Simulation summary

interstitial oxygen near the interface between amorphous Al2O3 and bixbyite In2O3(001) (2.7 Å into the amorphous Al2O3 from interface 2, bonded to 1 Al + 1 In + 1 O at charge +2, bonded to 3 Al at charge -2) was studied in DFT-HSE06 (remark: one site in one model; one charge is only metastable; the defect moves or rebonds away from this site; its depth differs with its charge; this method missed its lab check; includes rebonding), where its vertical level above valence band of bixbyite In2O3 (charge -1 to 0) equals 0.40 eV, its relaxation energy after the vertical transition (charge -1 to 0) equals 2.46 eV and its mass-weighted displacement ΔQ between the charge states (0/-1) equals 3.7 amu^½ Å.